Calculated properties

## V2ZrPd4Ge2Si2 (Immm)
PET-OMat-S (machine-learned potential) results
volume: 15.6 Å³/atom